Simulation summary

The (010) surface of MgZnO2 (Pmc21) (5.7 Å film) was studied in MACE-MPA-0 (machine-learned potential), where its surface energy equals 0.89 J/m².

A (101̄0)-oriented surface of RhCo (P6₃/mmc) (6.8 Å thin film) was studied in vdW-DF2 (remark: doubtful: it includes the strain energy of another functional's geometry), where its surface energy equals 1.61 J/m².

Within LDA, a (110)-oriented surface of beta1-NiZn (P4/mmm) (9.4 Å thin film) (remark: doubtful: it includes the strain energy of another functional's geometry) is found to have a surface energy of 2.51 J/m².

A (100)-oriented surface of NbNi₃ (Pmmn) (6.3 Å thin film) was studied in PBEsol, where its surface energy equals 2.43 J/m².

Within PBE, the (100) surface of GeTe (Pnma) (6.0 Å film) is found to have a surface energy of 0.07 J/m².

A (010)-oriented surface of BeCd₂SSe₂ (Imm2) (6.1 Å thin film) was studied in PBEsol (remark: doubtful: it includes the strain energy of another functional's geometry), where its surface energy equals 0.46 J/m².

Within WC, a (110)-oriented surface of B2 PtAl (Pm3̄m) (19.7 Å thin film) (remark: doubtful: it includes the strain energy of another functional's geometry) is found to have a surface energy of 1.22 J/m².

Within PBEsol, the (11-20) surface of Be2BiI (P3m1) (8.2 Å film) (remark: doubtful: the cells may differ in a second way, such as a distortion that only some of them made, so their differences needn't come from the stated change) is found to have a surface energy of 0.07 J/m².

Within PBEsol, a (100)-oriented surface of Zr₂SiGe (Pmn2₁) (7.6 Å thin film) is found to have a surface energy of 1.89 J/m².

Within PBE, a (001)-oriented surface of MoAl₁₂ (Im3̄) (11.4 Å thin film) is found to have a surface energy of 1.18 J/m².

A (100)-oriented surface of InGa₂Sb₃ (I4̄m2) (8.9 Å thin film) was studied in PET-MAD-S 1.6 (machine-learned potential), where its surface energy equals 0.51 J/m².

A (001)-oriented surface of rock salt zinc oxide (6.4 Å thin film) was studied in PBEsol, where its surface energy equals 0.76 J/m².